DFT results

compound, space group, system, theory, result
rhombohedral In2Ir3S2, R-3m, Mössbauer signal from 193Ir nuclei, r2SCAN meta-GGA, iridium quadrupole splitting Δ -0.71 mm/s; EFG V_zz (Ir) -4.50 ×10²¹ V/m²; electric field gradient asymmetry η at the iridium nucleus 0.36
orthorhombic In4PtIrY2, Amm2, Mössbauer signal from 193Ir nuclei, r2SCAN meta-GGA, iridium quadrupole splitting Δ 1.18 mm/s; EFG V_zz (Ir) 6.82 ×10²¹ V/m²; electric field gradient asymmetry η at the iridium nucleus 0.87
Sr6Rh2Au, P-31m, 197Au Mössbauer spectrum, r2SCAN meta-GGA, gold quadrupole splitting Δ -0.12 mm/s; EFG V_zz (Au) -1.14 ×10²¹ V/m²; electric field gradient asymmetry η at the gold nucleus 0.00
tetragonal AlAuAgPd, P4mm, Mössbauer signal from 197Au nuclei, r2SCAN meta-GGA, gold quadrupole splitting Δ 0.00 mm/s; EFG V_zz (Au) -0.031 ×10²¹ V/m²; electric field gradient asymmetry η at the gold nucleus 0.00
AuRh(SO4)2, C2/m, 197Au Mössbauer spectrum, r2SCAN meta-GGA, gold quadrupole splitting Δ -2.29 mm/s; EFG V_zz (Au) -21.1 ×10²¹ V/m²; electric field gradient asymmetry η at the gold nucleus 0.36
YIrC, P42/mmc, 193Ir Mössbauer spectrum, r2SCAN meta-GGA, iridium quadrupole splitting Δ -11.44 mm/s; EFG V_zz (Ir) -73.9 ×10²¹ V/m²; electric field gradient asymmetry η at the iridium nucleus 0.15
orthorhombic IrRh5Zr6, Immm, Mössbauer signal from 193Ir nuclei, r2SCAN meta-GGA, iridium quadrupole splitting Δ 0.32 mm/s; EFG V_zz (Ir) 2.03 ×10²¹ V/m²; electric field gradient asymmetry η at the iridium nucleus 0.32
orthorhombic Ga2In2IrSr, Pmma, Mössbauer signal from 193Ir nuclei, r2SCAN meta-GGA, iridium quadrupole splitting Δ 0.52 mm/s; EFG V_zz (Ir) 3.34 ×10²¹ V/m²; electric field gradient asymmetry η at the iridium nucleus 0.00
orthorhombic AuAgBa4O, Cmcm, Mössbauer signal from 197Au nuclei, r2SCAN meta-GGA, gold quadrupole splitting Δ 1.65 mm/s; EFG V_zz (Au) 13.6 ×10²¹ V/m²; electric field gradient asymmetry η at the gold nucleus 0.98
monoclinic Ir2RhNi, C2/m, Mössbauer signal from 193Ir nuclei, r2SCAN meta-GGA, iridium quadrupole splitting Δ 0.85 mm/s; EFG V_zz (Ir) 5.53 ×10²¹ V/m²; electric field gradient asymmetry η at the iridium nucleus 0.00
tetragonal AuTa, P4/nmm, Mössbauer signal from 197Au nuclei, r2SCAN meta-GGA, gold quadrupole splitting Δ -0.50 mm/s; EFG V_zz (Au) -4.71 ×10²¹ V/m²; electric field gradient asymmetry η at the gold nucleus 0.00
orthorhombic Ga3Ir2Sc, Cmcm, Mössbauer signal from 193Ir nuclei, r2SCAN meta-GGA, iridium quadrupole splitting Δ -2.71 mm/s; EFG V_zz (Ir) -16.7 ×10²¹ V/m²; electric field gradient asymmetry η at the iridium nucleus 0.57
La5IrAu2, Pbam, 197Au Mössbauer spectrum, r2SCAN meta-GGA, gold quadrupole splitting Δ -3.01 mm/s; EFG V_zz (Au) -27.8 ×10²¹ V/m²; electric field gradient asymmetry η at the gold nucleus 0.38
tetragonal SnAuCa2, P4/mmm, Mössbauer signal from 197Au nuclei, r2SCAN meta-GGA, gold quadrupole splitting Δ -0.27 mm/s; EFG V_zz (Au) -2.52 ×10²¹ V/m²; electric field gradient asymmetry η at the gold nucleus 0.00
rhombohedral SnPo, R3m, Mössbauer signal from 119Sn nuclei, r2SCAN+rVV10, tin quadrupole splitting Δ 0.13 mm/s; EFG V_zz (Sn) -1.54 ×10²¹ V/m²; electric field gradient asymmetry η at the tin nucleus 0.00
tetragonal Ir2RuMn, I4/mmm, Mössbauer signal from 193Ir nuclei, r2SCAN meta-GGA, iridium quadrupole splitting Δ 0.83 mm/s; EFG V_zz (Ir) 5.40 ×10²¹ V/m²; electric field gradient asymmetry η at the iridium nucleus 0.00